First-principles data

| formula | symmetry | theory | remark | energy of mixing from WSe2 and WS2 in the P63/mmc structure [meV/atom] |
|---|---|---|---|---|
| ordered WSe1.75S0.25 | Cm | GFN1-xTB (tight binding) | doubtful: it includes the strain energy of another functional's geometry | -5.457 |